Calculated properties

Compound  Space group  System  Theory  Remark  Result
interstitial H near the interface of SiO2 on Ge(001)  -  0.4 Å into the amorphous SiO2 from interface 2, bonded to 1 O at charge +1, bonded to 1 O at charge -1  HISS  one site in one model; one charge is only metastable; the H stays a proton, with its electrons on the stack's own atoms; the same calculation in HSE06 missed its lab check  ε(+1/0) − E_VBM, Ge 1.15 eV
amorphous indium gallium zinc oxide with an atomic ratio of In:Ga:Zn = 3:1:2  -  Zn atom (bonded to 4 O; 3.41 Å from the defect) at an O vacancy (charge +2; the missing O was bonded to 2 In, 1 Ga and 1 Zn; nearest metals In at 1.9 Å, Ga at 2.0 Å, In at 2.6 Å, In at 2.9 Å and Zn at 3.2 Å)  HSE06 on r2SCAN geometries  such values missed their lab check; a learned potential made the glass; includes a lasting rearrangement of the glass  ⁶⁷Zn quadrupole coupling C_Q (eQV_zz/h) -25.1 MHz
niobium nitride NbN  No. 187  vacancy-assisted zinc migration, occupying the Nb lattice site, associated with a missing Nb atom  r²SCAN  not checked against measurements  vacancy–solute binding energy, positive for attraction 0.63 eV
monoclinic Ga2O3  -  substitutional lithium on the gallium site (Li_Ga), charge +1, spin 3/2, on the Ga site with 4 O at a mean 1.84 Å, about Cs symmetry, nucleus: O with 3 Ga at 1.85 to 2.01 Å, 4.91 Å from the atom with the most spin, mean of 2 alike  DD-PBE0 on HSE06 geometries  the ground state is unsure  isotropic hyperfine parameter a for ¹⁷O -12.3 MHz; axial component of the ¹⁷O hyperfine tensor, (A∥ − A_iso)/2 -8.12 MHz; ¹⁷O NQCC 3.24 MHz; site spin magnetisation (Voronoi-cell integration) 0.137 electrons
perovskite-type SrZrO3 co-doped on the O sublattice with 1 N and 1 F per 8 formula units  -  lowest-energy configuration found, zero stress, space group P1  r2SCAN+rVV10  not checked against measurements  effective coordination number (ECN) of zirconium 5.9; maximum zirconium offset with respect to its site in the ideal structure 0.15 Å; maximum oxygen offset with respect to its site in the ideal structure 0.53 Å; maximum nitrogen offset with respect to its site in the ideal structure 0.49 Å; maximum fluorine offset with respect to its site in the ideal structure 0.52 Å
α-cristobalite SiO2(101) with 4.9 single silanols per nm²  -  reaction O-Al(iBu)2* + H2O → O-Al(iBu)(OH)* + isobutane (co-reactant's ligand exchange; following O-H* + Al(iBu)3 → O-Al(iBu)2* + isobutane; the grafted Al is bonded to one O and one OH of the surface), 1.63 nm² cell  HSE06-D3(BJ)//r2SCAN+rVV10 with a ωB97M-V cluster correction  not checked against measurements  reaction energy after byproduct desorption, relative to the separated reactants -1.00 eV; reaction energy from isolated reactants to adsorbed products (before desorption) -1.38 eV; desorption energy E_des of the gaseous product 0.39 eV
niobium arsenide NbAs  No. 109  free-standing (112) slab, 1.13 nm thick,, asymmetric slab of 10 atomic layers, ordered F adlayer of 3.2 atoms/nm² on the Nb-terminated top surface, T = 300 K, transport along [11-1]  r²SCAN  not checked against measurements; magnetic here, unlike the bulk, perhaps spuriously; functionals differ widely on its moments; very sensitive to the Fermi level  Sharvin conductance per unit width with EF shifted by -0.2 eV 1.69 G₀/nm; Sharvin conductance per unit width with EF shifted by -0.1 eV 0.776 G₀/nm; Sharvin conductance per unit width with EF shifted by +0.1 eV 1.51 G₀/nm; Sharvin conductance per unit width with EF shifted by +0.2 eV 2.58 G₀/nm
zinc-blende GaP  -  substitutional chromium on the gallium site (Cr_Ga), minimum-energy configuration at every charge state  HSE06  not checked against measurements  algebraically smallest eigenvalue of Pij, the elastic dipole tensor, in the 0 charge state (positive if the crystal expands) -2.1 eV; intermediate eigenvalue of the elastic dipole tensor in charge state 0 (positive for lattice expansion) -1.7 eV; elastic dipole tensor, max. principal value (q = 0, > 0 for expansion) 4.7 eV
amorphous In-Ga-Zn oxide (In:Ga:Zn = 2:1:2)  -  O atom (bonded to 2 Ga and 1 Zn; 3.50 Å from the defect) at interstitial H (charge -1; as a hydroxyl; nearest metals Ga at 2.3 Å, Ga at 2.5 Å, Ga at 2.6 Å, Zn at 2.6 Å and In at 2.6 Å)  r²SCAN  not checked against measurements; a learned potential made the glass; metals trap two of the electrons, and in HSE06 such forms are almost never as stable as charge +1; includes a lasting rearrangement of the glass; without the cell's charged background, about 0.2 eV higher per unit of positive charge; with the core hole its sign may differ  initial-state contribution to the O 1s binding energy shift from the average over O atoms in the defect-free film -0.19 eV; O 1s binding energy shift without final-state effects, relative to the same atom in the absence of the defect -0.18 eV
non-crystalline CaMgSi2O6  -  reaction Si-O + HF → Si-F + H-O of one molecule with one Si-O bond, site-averaged over 2 representative bonds  r2SCAN on r2SCAN+rVV10 geometries  barely checked against measurements; a learned potential made the glass; probably about 0.2 eV too low, to judge by coupled cluster on molecules; the search is unsure in glasses with a metal; many such bonds gave no path; the molecule may have easier ways to react  energy of the transition state with respect to the separated reactants (free molecule and glass) 0.89 eV
bare Cu(100)  -  O atom (bonded to 4 Cu of the surface) of adsorbed atomic O, coverage 0.99 per nm²  r2SCAN+rVV10  -  length of the shortest bond from oxygen to surface copper 1.96 Å; distance from O to the farthest surface Cu atom bonded to it 1.97 Å; height above the topmost non-hydrogen atom of the adsorbate-free surface 0.8 Å
gallium aluminum nitride GaAl7N8  No. 8  substitutional rhenium on the gallium site (Re_Ga), atomically ordered alloy  HSE06  -  shortest Re–N bond length, q = -2 1.85 Å; Re dopant offset from the lattice site at q = -2 0.62 Å
Al8SbAs7  No. 216  substitutional strontium on the aluminum site (Sr_Al), ordered alloy, 16e site, 4 As neighbours at a mean 2.48 Å, most favourable growth conditions, Δμ_Sr = -2.28 eV and Δμ_Al = -0.48 eV relative to the elements  r2SCAN with HSE06 band edges  not converged with the cell's size; not checked against measurements  formation energy at the VBM for charge state 0 2.90 eV; formation energy at the VBM for charge state -1 3.38 eV; formation energy with the Fermi level at midgap 2.56 eV
H/Si0.5Ge0.5(100)-(2×1) at a coverage of one H on each dimer atom  -  etch step (*Ge)(*Si)(*SiH)Ge(OH) + H2O(g) + H2O(g) → (*Si)(*SiH)Ge(OH)2 + *GeH + H2O(g) (H2O breaking the Ge-Ge back bond, with a second H2O as the proton's relay), reacting Ge (pre-reaction bonds Ge–O 1.81, Ge–Si 2.40/2.47, Ge–Ge 2.45 Å), 2.45 Å bond broken, 1.22 nm² slab cell  HSE06-D3(BJ)//r2SCAN+rVV10  r2SCAN+rVV10 missed its lab check on barriers; one random arrangement of the alloy  activation energy from the adsorbed state 2.21 eV; transition state energy ETS referenced to the free reactants 1.30 eV; transition-state energy relative to the adsorbed products 1.07 eV
amorphous indium gallium zinc oxide with an atomic ratio of In:Ga:Zn = 1:3:6  -  O atom (bonded to 1 Ga and 2 Zn; 3.65 Å from the defect) at an O vacancy holding one H (charge -1; as H on metal; the missing O was bonded to 1 Ga and 3 Zn; nearest metals Zn at 1.5 Å, Ga at 1.7 Å, Zn at 2.0 Å, Zn at 2.3 Å and Ga at 3.5 Å)  HSE06 on r2SCAN geometries  such values missed their lab check; a learned potential made the glass; metals trap two of the electrons, and in HSE06 such forms are almost never as stable as charge +1  ¹⁷O quadrupole coupling constant (C_Q) 4.40 MHz
amorphous indium zinc oxide with an atomic In:Zn ratio of 1:5  -  In atom (bonded to 5 O; 3.69 Å from the defect) at an O vacancy holding one H (charge -1; as H on metal; the missing O was bonded to 2 In and 2 Zn; nearest metals Zn at 1.8 Å, In at 2.3 Å, In at 2.4 Å, Zn at 2.7 Å and Zn at 3.6 Å)  r²SCAN  such values missed their lab check, which had only other elements; a learned potential made the glass; it may ionize in a larger cell; metals trap two of the electrons, and in HSE06 such forms are almost never as stable as charge +1  ¹¹⁵In nuclear quadrupole coupling constant (C_Q) 343 MHz; electric-field-gradient (EFG) asymmetry η 0.64
H interstitial in amorphous In-Mg-O (In:Mg = 5:1)  -  simulation cell of 145 atoms, sample ID 5, Fermi level at the conduction band bottom, energies vs. ½H2  HSE06 (relaxed in HSE06)  a learned potential made the glass; not checked against measurements  formation energy of the energetically most favourable site, charge +1 -1.43 eV; energy of formation at the most favourable site (charge -1, only the hydride included at -1) 1.04 eV; formation energy E_f at the most favorable site for OH with two neighboring trapped electrons at charge -1 0.61 eV
a shorted capacitor of wurtzite Al0.67Sc0.33N (0001) on Pt(111) and under Au(111)  -  8 cation planes thick, ordered alloy with zigzag chains of the rarer cation, fcc Pt and fcc Au strained to fit the film, abrupt single-domain model, polarized away from the top interface, at the interface that the polarization points away from  r2SCAN+rVV10  not checked against measurements  distance between the film's outermost cation plane and the first electrode plane 2.75 Å; buckling of the first electrode layer 0.34 Å; QTAIM charge per unit area on the closer half of the electrode 0.99 e/nm²; average Bader charge per N atom in the film's outermost N layer -1.89 e; signed distance from the film's outermost cation plane to its outermost nitrogen atom (outward positive) 0.56 Å
Ti-N bond breaking by aqueous HCl etchant on surface-oxidized Ti nitride (surface cluster model Ti(OH)3-NH2)  -  3 additional explicit water molecules, 1 M preassociated etchant, incoming ligand binds to the metal first  PBE0-D3(BJ)/SMD//B3LYP-D4  this method missed its lab check; the metal has fewer neighbors than in many solids, so may react far more easily than its film; the metal may hold too few waters; ωB97M-V's barriers on metals are below measured ones  largest free energy barrier at 25 °C measured from the reactants or any preceding minimum 40.4 kJ/mol; log10(k_Eyring/s⁻¹) per bond at 25 °C with 1 mol/L pre-associated etchant 5.7
titanium nitride TiN  No. 225  free-standing (100) slab, 1.06 nm thick,, slab of 5 atomic layers, ordered H adlayer (5.6 atoms/nm²) on the top surface, 300 K, transport along [011]  PBEsol on rescaled r2SCAN geometries  not checked against measurements  Sharvin conductance per unit width with EF shifted by -0.2 eV 13.3 G₀/nm; Sharvin conductance per unit width with EF shifted by -0.1 eV 14.3 G₀/nm; Sharvin conductance per unit width with EF shifted by +0.1 eV 16.7 G₀/nm; Sharvin conductance per unit width with EF shifted by +0.2 eV 17.1 G₀/nm
Si2Cl6 adsorbed on the Si-terminated NiSi2(111) surface pre-covered by 7.8 Cl nm⁻²  -  supercell area of 1.15 nm²  r2SCAN+rVV10//rev-vdW-DF2  the same calculation in rev-vdW-DF2 missed its lab check on clean surfaces  ΔE_ads (negative for stable adsorption) -0.39 eV; E_ads − E_ads(clean surface), positive if weaker 0.12 eV
surface-hydroxylated (0001) α-Al2O3 (areal density of bridging OH = 15.3 nm⁻²)  -  surface O atom (bonded to H and 2 Al, and to Al of the adsorbate; donating 2 H bonds to O; level with the adsorbate-free surface's top heavy atom; one of 3 alike) beside intact adsorbed Al2Cl6, surface coverage 0.73 nm⁻²  PBEsol ΔSCF on r2SCAN+rVV10 geometries  its lab check passed, but had no case like this; partly dissociated, with a bond stretched by over 18%  EB(O 1s) (adsorbate-free surface E_vac = 0, calibrated to one experimental line) 536.43 eV; O 1s core-level shift with respect to the substrate line 2.09 eV
CoSi(100) slab with one Ir atom substituted at the Co site 0.1 Å below its Co/Si-terminated surface  -  -  r2SCAN+rVV10 on rescaled rev-vdW-DF2 geometries  the same calculation in rev-vdW-DF2 missed its lab check on pure metals; the slab may have a lower magnetic state  seg. energy (ref. like site at depth 4.3 Å, negative favors this site) -0.74 eV
clean Co(0001)  -  C atom (bonded to H and 2 C, and to 2 Co of the surface; one of 2 alike) of intact adsorbed RuCp2, surface coverage 1.19 nm⁻²  RPBE ΔSCF on r2SCAN+rVV10 geometries  not checked against measurements; partly dissociated, with a bond stretched by over 18%; at best metastable, as a reacted form is lower  C 1s core-level shift relative to C bonded to H, 2 C and Ru in gas-phase RuCp2 (adsorbate-free surface's work function added) -0.93 eV
first transition state in the aqueous cleavage of the Si-H bond of SiH(GeH3)(OH)-H (a cluster model of SiGe) by HF  -  3 further explicit waters, etchant at 1 mol/L, associative path; at this point: Si-F forms and 2 H transfers  B3LYP-D4/C-PCM  -  distance between the central Si and the leaving H 1.482 Å; imaginary frequency magnitude 559 cm⁻¹; forming Si–F bond distance 1.948 Å; bond angle between the attacking and departing groups 83 degrees
oxygen vacancy with incorporated chlorine near the interface between amorphous HfO2 and the amorphous SiO2 beneath it  -  0.3 Å into the a-HfO2 from interface 1  HSE06  one site in one model  net spin polarization N↑ − N↓ in charge state -1 0.00 μ_B; closest-neighbor bond length of the Cl atom, to Hf, charge state -1 2.496 Å; IAO partial charge on Cl (charge state -1) -0.25 e
amorphous Ga-Zn oxide (Ga:Zn = 1:1)  -  Zn atom (with a share of the trapped electrons; neighbours O at 1.92, 2.22 and 2.30 Å; nearest metal Zn at 2.39 Å; 1.66 Å from the defect) at an O vacancy holding one H (charge -1; as H on metal; the missing O was bonded to 1 Ga and 3 Zn; nearest metals Zn at 1.7 Å, Ga at 1.7 Å, Zn at 1.8 Å, Zn at 2.1 Å and Zn at 3.7 Å)  r²SCAN  a learned potential made the glass; it may ionize in a larger cell; metals trap two of the electrons  change in atomic-sphere s occupancy Δns (same atom, with the defect minus without) 0.13
amorphous In2O3 (a-In2O3)  -  O atom (bonded to 3 In; 2.21 Å from the defect) at an O vacancy holding two H (charge +2; as one H on metal and a hydroxyl; the missing O was bonded to 3 In; nearest metals In at 2.2 Å, In at 2.3 Å, In at 2.4 Å, In at 3.2 Å and In at 3.2 Å)  HSE06 on r2SCAN geometries  such values missed their lab check; a learned potential made the glass  ¹⁷O quadrupole coupling constant (C_Q) 5.44 MHz
Y,H-codoped t-ZrO2 (P42/nmc) with 6.25% Y on the cation sublattice and 3.12% H on the anion sublattice  -  relaxed lattice parameters and positions (zero stress), one Zr30Y2O62H2 SQS, no configurational averaging  r²SCAN  the same calculation in r2SCAN+rVV10 missed its lab check  total energy relative to the ferroelectric orthorhombic phase (Pca21) 23.0 meV per formula unit
the reaction acac* + H2O2* → Hacac* + OOH* on Pt(111)  -  Hacac: acetylacetone (enol), acac: acetylacetonate  optB88-vdW//rev-vdW-DF2  the same calculation in rev-vdW-DF2 missed its lab check; a lower minimum lies just before the saddle; the top lies below the separated reactants or products  activation energy relative to the separately adsorbed reactants -0.17 eV
amorphous HfO2 on amorphous InGaZnO4  -  O atom (bonded to 3 Hf at 2.00 to 2.28 Å; 2.4 Å from the defect's centre; 4.5 Å into the amorphous HfO2 from the interface) at an O vacancy (charge +2; 3.7 Å into the amorphous HfO2 from the interface) in a stack  r2SCAN ΔSCF on HSE06 geometries  atoms' shifts narrowly missed their lab check; one small model of the interface; includes a wider rearrangement of the stack  core-level shift (CLS) of O 1s from its mean binding energy inside the pristine (defect-free) amorphous HfO2 0.87 eV
amorphous indium zinc oxide with an atomic In:Zn ratio of 5:1  -  O atom (bonded to 3 In; 3.52 Å from the defect) at an O vacancy (charge +2; the missing O was bonded to 2 In and 1 Zn; nearest metals Zn at 2.3 Å, In at 2.3 Å, In at 2.5 Å, Zn at 3.0 Å and Zn at 3.1 Å)  LAK on r2SCAN geometries  such values missed their lab check; a learned potential made the glass  ¹⁷O quadrupole coupling constant (C_Q) 4.61 MHz